formula, symmetry, system, method, remark, result
a-In–Ga–Zn–O with cation ratio In:Ga:Zn = 1:3:2, -, "Zn atom (bonded to 4 O; 3.67 Å from the defect) at an O vacancy (charge +2; the missing O was bonded to 2 Ga and 1 Zn; nearest metals Ga at 1.9 Å, Zn at 2.6 Å, Ga at 2.6 Å, Ga at 3.3 Å and Zn at 3.4 Å)", DFT (r2SCAN), "not checked against measurements; a learned potential made the glass; without the cell's charged background, about 0.2 eV higher per unit of positive charge; with the core hole its sign may differ", initial-state Zn 1s binding-energy shift (relative to its element's mean in the defect-free film) 0.01 eV; initial-state Zn 1s binding-energy shift (relative to the same atom without the defect) -0.17 eV
"SiH₃–NHSiH₃ + H₃PO₄ reaction in water (Si–N cleavage, cluster model of H-rich nitride or polysilazane)", -, "associative attack at 1 molar etchant, with 3 more water molecules included explicitly", r²SCAN-D4/SMD//B3LYP-D4, "this method missed its lab check; the change with temperature is unreliable; rough, as its top isn't a saddle; ωB97M-V's Si-N barriers are far below those from measured etch rates", "log10 of the Eyring rate per bond in s⁻¹ (80 °C, 1 mol/L of etchant) 3.4; log10 of the Eyring rate per bond in s⁻¹ (160 °C, 1 mol/L of etchant) 3.3"
vapor-phase conversion of RuCl₂(CO)₂ into RuH(CH₃)Cl₂(CO)₂ via CH₄ oxidative addition, -, -, CCSD(T)//ωB97X-D3(BJ), "the same calculation in ωB97M-V missed its lab check on activation energies; a lower saddle may exist; its basis overbinds saddles with such heavy atoms, so the barrier is probably too low", "transition-state enthalpy at 298 K (relative to the separated reactants, singlet path, step 1 of 2) 12.9 kJ/mol"
gas-phase formation of TaBr₃I₂ and HBr from TaBr₄I and HI by protonolysis, -, -, transition-state theory with Eckart tunneling on r²SCAN-D4//ωB97X-D3(BJ), the same calculation in ωB97M-V missed its lab check on rates, "log10 of the rate constant in cm³ molecule⁻¹ s⁻¹ (100 °C, high-pressure limit) -16.3; log10 of the rate constant in cm³ molecule⁻¹ s⁻¹ (200 °C, high-pressure limit) -15.8; log10 of the rate constant in cm³ molecule⁻¹ s⁻¹ (300 °C, high-pressure limit) -15.5; log10 of the rate constant in cm³ molecule⁻¹ s⁻¹ (400 °C, high-pressure limit) -15.2"
bare hexagonal La₂O₃(0001) surface, -, "O atom (bonded to H and C, and to La of the surface; donating an H bond to O) of intact adsorbed hexafluoroacetylacetone (enol), adsorbed at an areal density of 0.83/nm²", r²SCAN on r²SCAN+rVV10 geometries, "a little less sure, as it converged slowly", "Bader charge of O (with the core hole, counting its charge) -0.76 e; adsorbate's gain of Bader electrons with the core hole (which overstates the charge transfer) 0.24"
monoclinic ZrO₂, "P2₁/c, No. 14", "defect pair of substitutional germanium on the zirconium site and substitutional silicon on the zirconium site, charge 0, atom: Ge with 5 O at 1.82 to 1.95 Å, part of the defect", HSE06 ΔSCF on r²SCAN geometries, such values missed their lab check, core-level Ge 2p binding-energy shift (relative to Ge on Zr's site at charge 0) 0.02 eV
atomic H on the Ni/Si-terminated NiSi(010) surface, -, "axes b < a < c, the most weakly bound atom of an adsorbed layer of 10.4 H atoms/nm² (6 per cell), with the others left on the surface, most stable site", rev-vdW-DF2, -, height of H above the clean surface's top atoms 0.84 Å; distance from H to the nearest Ni 1.62 Å; distance from H to the nearest other H of the layer 2.62 Å; Bader charge of H -0.18 e
α-cristobalite SiO2(101) with 4.9 single silanols per nm², -, "band of the antisymmetric deformation of CH3 bonded to N (12 modes per cell) at the reacting site before the step O-Mo(NMe2)3* → O-MoH(NMe2)2* + MeN=CH2 (earlier: Mo(NMe2)4 binds at O-H and loses NMe2 as HNMe2), 1.6 nm² cell", r²SCAN+rVV10, such values missed their lab check in r2SCAN+rVV10, harmonic wavenumber of the band's lowest mode 1450 cm-1; harmonic wavenumber of the band's highest mode 1504 cm-1; harmonic wavenumber (as seen by a field normal to the surface) 1485 cm-1; harmonic wavenumber (as seen by a field parallel to the surface) 1471 cm-1